DFT results

When a complex of a lanthanum-on-zirconium substitution and a titanium-on-zirconium substitution in m-ZrO2 (charge 0, spin 1/2, about C1 symmetry, nucleus: Zr with 7 O at 2.01 to 2.35 Å, 2.16 Å from the atom with the most spin) is calculated with DD-PBE0 on HSE06 geometries (remark: a lower, rearranged state exists; the isotropic part lacks core polarization), the axial ⁹¹Zr hyperfine coupling b (A∥ = a + 2b) is -0.85 MHz.